{"compound": "As1 B2", "space_group": "C2/m", "method": "r2SCAN+rVV10", "atomic volume [Å³/atom]": 12.7}
{"compound": "Ga2Se (digallium selenide)", "space_group": "Pc", "method": "r2SCAN+rVV10", "net spin moment [μB per atom]": 0.00}
{"compound": "baddeleyite-type titanium(IV) oxide", "space_group": "P2_1/c", "experiment": "TiO2 (TiO2(B)): band gap 3.0 eV (n-type)", "method": "HSE06", "theoretical E_gap [eV]": 3.84}
{"compound": "La3 Mn2 N6", "space_group": "I4/mmm", "method": "r²SCAN", "net spin moment [μB per atom]": 0.00}